{"formula": "ZnO", "case": "Nb dopant on a Zn site, q = +3", "xc": "r²SCAN", "distance from Nb to O (the 4 nearest O) [Å]": 1.87, "stretching force constant between Nb and O (the 4 nearest O) [eV/Å²]": 22.3}
{"formula": "β-Ga2O3", "sg": "C2/m", "case": "Nb on Ga's site, octahedral Ga site, charge +2", "xc": "PBEsol", "distance from Nb to O (the 5th to 6th nearest O) [Å]": 2.11, "stretching force constant between Nb and O (the 5th to 6th nearest O) [eV/Å²]": 2.6}
{"formula": "α-Al2O3", "sg": "R-3c", "case": "Nb on Al's site, charge -1, 3 unpaired electrons", "xc": "r²SCAN", "distance from Nb to O (the 3 nearest O) [Å]": 2.11, "stretching force constant between Nb and O (the 3 nearest O) [eV/Å²]": 12.4, "distance from Nb to O (the 4th to 6th nearest O) [Å]": 2.17, "stretching force constant between Nb and O (the 4th to 6th nearest O) [eV/Å²]": 8.9}